Computed values

HSE06-D3(BJ)//r²SCAN+rVV10 with a ωB97M-V cluster correction predicts that the etch step (*O)3Si(OSi(CH3)3) + H2O(g) → (*O)2Si(OH)(OSi(CH3)3) + *OH (H2O breaking the Si-O back bond) on noncrystalline SiO2 with a mixed termination of Me3SiO (2.1 per nm²) and OH (2.1 per nm²) (at the Si that starts bonded to O at 1.59, O at 1.61, O at 1.65 and O at 1.65 Å, whose 1.65 Å bond breaks, 1.45 nm² cell) (remark: r2SCAN+rVV10 missed its lab check on barriers; one patch of a glass that a learned potential made; one site of one small amorphous model) has a ΔE‡ relative to the adsorbed reactants of 1.23 eV, a transition-state energy minus the sum of the isolated reactant energies of 0.91 eV and an Ea (reverse) of 1.92 eV.